Computed values

Sr2La2O5 (Cmce) was studied in derived from the RPA on formation and cohesion (on r2SCAN's orbitals), where its RPA formation energy per O atom equals -5.91 eV.
Within HSE06 hybrid DFT, Ca₂GaGeN (P2₁/m) is found to have a calculated energy gap of 0.4 eV.